Simulation summary

When Hf(CH3NCH2)(N(CH3)2)3 adsorbed on Si-terminated HfSi(210) (axes b < c < a) is calculated with rev-vdW-DF2, the shortest bond from adsorbate Hf to surface Si is 2.82 Å, the shortest bond from adsorbate Hf to surface Hf is 3.39 Å, the shortest bond from adsorbate C to surface Hf is 2.35 Å, the shortest bond from adsorbate H to surface Hf is 2.21 Å, the shortest bond from adsorbate N to surface Hf is 2.29 Å and the C-H bond length within the adsorbate is 1.15 Å.